First-principles data

With PBEsol, we obtain for nonpolar orthorhombic Pbcn HfO2 co-doped with 3.12 cat.% La and 3.12 cat.% Al and charge-compensated by vacancies on 1.56% of the oxygen sites (σ = 0, single SQS configuration, Hf30LaAlO63) (remark: not checked against measurements) an energy relative to the polar Pca21 phase of 62.7 meV per formula unit.

With RPBE, we obtain for Zn at the coincidence interface of Ru(0001) with Al-terminated α-Al2O3(0001) (solute coverage 1 atom per 0.76 nm², 3:1 coincidence cell, 30° rotation, Al2O3 strained -1.6% and -1.6%) (remark: the same calculation in r2SCAN missed its lab check; an idealized interface, with no sites tried inside the Al2O3; the cell's two interfaces act on each other across the thin layer) a Rice-Wang change in the work of separation per solute atom (negative if embrittling) (solute on the Ru fracture surface) of -0.49 eV.

Calculations on the reaction Mo(NtBu)2(NMe2)* + H2 → MoH(NtBu)(NHtBu)(NMe2)* on AlN(0001), with NH2 on three in four of the top Al atoms and NH3 on the rest, carrying the product of N-H* + Mo(NtBu)2(NMe2)2 → N-Mo(NtBu)2(NMe2)* + HNMe2 (slab cell with a surface area of 1.00 nm²) with ωB97M-V//r²SCAN+rVV10 (remark: not checked against measurements; the polar slab has an unscreened field; the precursor's own reaction is doubtful) yield an activation barrier (from the adsorbed state) of 2.14 eV, a transition-state energy (relative to the separated reactants) of 2.01 eV and a reaction energy (from the separated reactants to the adsorbed products) of 0.59 eV.

With ωB97M-V//ωB97X-D3(BJ), we obtain for gaseous TaCl⁺ (cation of: tantalum monochloride) a ground-state spin multiplicity of 4.

With r²SCAN, we obtain for Ga2O3 (gallium oxide) (C2/m, #12) (β-Ga2O3 structure, b < c < a, β = 104°, uniaxial tensile stress along [100]) a stiffness of the softest long-wavelength acoustic wave (at 10% tensile strain) of 5.6 GPa.

With HSE06-D3//r²SCAN+rVV10, we obtain for HI adsorbed on OH-terminated amorphous HfO2 (6.7 OH nm⁻²) (coverage 0.84 per nm², reacted: split into I (on Hf) and H (on O), 1 I-H bond opened) (remark: not checked against measurements; one small patch, and a learned potential made the glass; other products may be lower) a reactive adsorption energy from the gas (negative if exothermic) of -1.76 eV.

With ωB97X-D3(BJ), we obtain for gaseous GeF3 (name: trifluorogermyl radical) a zero-point energy of 0.177 eV.

Calculations on the ligand transfer F* + Si(CH3)4 → CH3* + SiF(CH3)3, which hands CH3 to a top Al atom (originally bonded to 6 F) on six-coordinate site of α-AlF3(01-12) (A = 1.92 nm² per surface cell) with r²SCAN+rVV10 (remark: the product has a lower form) yield a length of the new C-Al bond in the product of 2.58 Å.

Calculations on tetrakis(dimethylamido)hafnium adsorbed on a full inhibitor layer of acetylacetone (enol) (bound by Hacac → C5H7O2* + ½ H2; 2.7 per nm²) on bare copper(111) (10 Pa gas pressure, 1.48 nm² cell) with transition-state theory on r²SCAN+rVV10 (remark: not checked against measurements; includes a rearrangement of the surface; the inhibitors move aside, over an unknown barrier; with estimated vibrations) yield a log10 of the equilibrium fractional coverage by the intact molecule, ignoring reactions (250 °C) of -8.0.

With PBEsol, we obtain for vacancy-compensated Al-doped Hf0.5Zr0.5O2 in the antipolar Pbca structure, 6.25% Al on cation sites, 1.56% V_O on O sites (on a (111) polar-phase template at +1% epitaxial strain, in its own energetically favored orientation, one Hf15Zr15Al2O63 quasirandom configuration) (remark: not checked against measurements) an energy relative to the polar Pca21 film of 1.5 meV per formula unit.

With ωB97M-V//ωB97X-D3(BJ), we obtain for the gas-phase dissociative ionization e⁻ + Mo(MeCp)(CO)2(NO) → Mo(MeCp)(CO)(NO) + CO⁺ + 2 e⁻ (remark: not checked against measurements) a thermochemical threshold energy at 0 K of 16.24 eV.

With r²SCAN-D4//ωB97X-D3(BJ), we obtain for the gas-phase ligand exchange Nb(CH3)3Cl2 + Si2H6 → NbH(CH3)3Cl + SiH3SiH2Cl (remark: not checked against measurements) a reaction enthalpy at 298 K of 87.7 kJ/mol.

Calculations on a surface Co atom (bonded to H and 9 Co, and to Si of the adsorbate; 0.1 Å above the adsorbate-free surface's top heavy atom; one of 4 alike) beside reacted Si2H6 (split into H4Si2 (on Co) and 2 × H (on Co)) on clean (0001) surface of cobalt (adsorbate coverage of 1.19 per nm²) with r²SCAN ΔSCF on r²SCAN+rVV10 geometries (remark: its lab check passed, but had no case like this; its calibration, in a metal, may not carry over; other products may be lower; about the mean of a spin-split line) yield a core-level Co 2p3/2 binding energy (from the Fermi level, calibrated to one measured line) of 778.40 eV.

With CCSD(T)//PBE0-D3(BJ), we obtain for the gas-phase reaction AlF3(PMe3) → AlF3 + PMe3 a bond dissociation enthalpy at 298 K of 139.4 kJ/mol.

With r²SCAN-D4//ωB97X-D3(BJ), we obtain for the gas-phase dissociative ionization e⁻ + WSF3 → WF3⁺ + S + 2 e⁻ (remark: not checked against measurements; a ground state's spin is unsure) a thermochemical threshold energy at 0 K of 13.55 eV.

Calculations on benzene adsorbed on bare α-MoO3(010) (molecular adsorption, coverage 0.77 nm⁻²) with r²SCAN+rVV10 yield an adsorption energy (negative if bound) of -0.31 eV.

Calculations on the gas-phase dissociative ionization e⁻ + TaCl5(NMe3) → TaCl4(NMe3)⁺ + Cl + 2 e⁻ with B2GP-PLYP-D3(BJ)//ωB97X-D3(BJ) (remark: not checked against measurements) yield a thermochemical threshold energy at 0 K of 10.00 eV.

With HSE06 on r²SCAN geometries, we obtain for an O atom (bonded to 1 In, 1 Ga and 2 Zn at 1.88 to 2.38 Å) in a-InGaZnO (In:Ga:Zn = 3:1:2) (quenched sample no. 7, free of defects) (remark: such values missed their lab check; a learned potential made the glass) a quadrupole coupling C_Q of ¹⁷O of 2.69 MHz.

With RPBE, we obtain for the asymmetric 44.4° grain boundary (1 -11 5)/(-1 -1 1) (Σ21) in CsCl-type IrAl (remark: not checked against measurements) a grain boundary energy of 1.31 J/m².

With scalar-relativistic r²SCAN, we obtain for a pair of neutral Sc and Ta atoms in vacuum (lowest-energy state found, ratio of the interatomic potential to the unscreened nuclear repulsion) (remark: not checked against measurements) a screening function (0.3 Å apart) of 0.118, a screening function (0.35 Å apart) of 0.0916, a screening function (0.4 Å apart) of 0.0716, a screening function (0.45 Å apart) of 0.0562, a screening function (0.5 Å apart) of 0.0446 and a screening function (0.6 Å apart) of 0.0293.

With PBE0-D3(BJ) on r²SCAN+rVV10 geometries, we obtain for one CO2 molecule in hydrogenated amorphous silicon carbonitride (SiCN:H) with 21% H (modelled as Si46N32C26H28) (remark: not checked against measurements; the glass is a bond-switching model; for the intact gas, which may also react with the glass; in some cells counted from a lower form of the glass) a solution energy at the lowest site (from the free gas, negative if bound, median over 5 cells) of -0.41 eV.

With r²SCAN+rVV10, we obtain for the reaction Sn (adatom) + Si (top layer) → Sn (top layer) + Si (adatom) (incorporation of an adatom) on biaxially strained (−1.5%) clean Si(001)-(2×1) (lateral cell area of 2.29 nm²) a mean length of the Sn atom's bonds to the host (as an adatom) of 2.72 Å and a mean length of the Sn atom's bonds to the host (in the top layer) of 2.68 Å.

With r²SCAN+rVV10//rev-vdW-DF2, we obtain for the sublimation CdCl2(s) → CdCl2(g) (layered structure, space group R-3m, 1 formula unit per primitive cell) (remark: the same calculation in rev-vdW-DF2 missed its lab check on differences between like compounds) a static sublimation energy (no vibrations) of 195.3 kJ/mol and a sublimation enthalpy at 298 K of 191.8 kJ/mol.

With r²SCAN with HSE06 band edges, we obtain for fluorine incorporated on the oxygen sublattice (F_{O}) in hexagonal La2O3 (P-3m1, #164) (occupying 1a, 6 La + 6 O coordination at an average 2.94 Å, most favourable growth limit (F at -6.33 eV, O at -6.12 eV relative to the elements)) (remark: a lower state may be missing; not checked against measurements) a formation energy with Fermi level at valence band top (charge +1) of -3.95 eV and a formation energy with Fermi level in mid gap of -1.31 eV.

With PW6B95-D3(BJ)//ωB97X-D3(BJ), we obtain for the gas-phase complex formed between TiF4 and (CH3)2NNH2 before protolysis releases HF and leaves Ti(CH3N(CH3)NH)F3 (S = 0) (remark: not checked against measurements) an enthalpy at 298 K relative to the separated reactants of -84.2 kJ/mol.

With r²SCAN+rVV10, we obtain for Sb adatom on a freestanding 1T-phase ZrSe2 monolayer (remark: not checked against measurements) a binding energy of the free neutral atom to the sheet (positive if bound) of 0.88 eV.

Calculations on the aqueous cleavage of the B-N bond of B(OH)2-NHBH2 (a cluster model of boron nitride) by HF with H3O⁺ (associative route in 1 M pre-associated etchant with 3 extra explicit solvent waters, an alternative to the lowest-lying route located) with LC-ωPBE-D3(BJ)/SMD//B3LYP-D4 (remark: this method missed its lab check) yield a Gibbs energy barrier at 25 °C (largest rise from the reactants or any minimum reached first) of 67.8 kJ/mol.

Calculations on Mo(CO)6 adsorbed on a full inhibitor layer of methanesulfonic acid (bound by MeSO3H + NH2* → CH3SO3* + NH3; 3.4 per nm²) on a-Si3N4 with an areal density of 4.3 per nm² for NH2 and 4.3 per nm² for NH (slab cell with a surface area of 1.16 nm²) with r²SCAN+rVV10 (remark: one patch of a glass that a learned potential made; the slab has a lower form) yield a shortest distance from the molecule's O to the surface's H of 2.31 Å, a height of the precursor's Mo above the undisturbed layer's top heavy atom of 2.0 Å and a net Bader charge of the adsorbed molecule of -0.02 e.

Calculations on SiCl4 adsorbed on GaN(0001), with H on three in four of the top Ga atoms (coverage 0.95 per nm², reacted: split into SiH2Cl2 (with H2 from the surface, on Ga) and 2 × Cl (on Ga), 2 Si-Cl bonds opened) with r²SCAN+rVV10 (remark: not checked against measurements; the slab has an unscreened polarization field; other products may be lower) yield a reactive adsorption energy from the gas (negative if exothermic) of -1.54 eV.

With CCSD(T)//ωB97X-D3(BJ), we obtain for the reaction CF3CH2I(g) → CF3CHI(g) + H(g) (parent molecule: 1,1,1-trifluoro-2-iodoethane) (remark: not checked against measurements) a bond dissociation energy at 0 K of 4.26 eV.

With rev-vdW-DF2, we obtain for the band of the antisymmetric deformation of GeH3 bonded to Ge (2 modes per cell) at the reacting site after the step GeH4(g) → GeH3* + H* (at neighbouring atoms of two dimers in one row (bare Si and bare Ge)) on bare silicon (001) surface with a 2×1 reconstruction (A_cell = 2.4 nm²) (remark: not checked against measurements; the product may have lower forms) an infrared intensity (per cell, field normal to the surface) of 0.9 km/mol.

Calculations on an O atom (in a molecule with no bond to the surface; bonded to H and C; accepting an H bond from O, donating an H bond to O) of intact adsorbed acetylacetone (enol) on hydroxylated α-Al2O3(0001), with 15.3 bridging OH per nm² (coverage 0.73 per nm²) with HSE06 ΔSCF on r²SCAN+rVV10 geometries yield a core-level O 1s binding energy (from the vacuum level of the adsorbate-free surface, calibrated to one measured line) of 537.98 eV and a core-level O 1s binding-energy shift (relative to the substrate's own line) of 3.82 eV.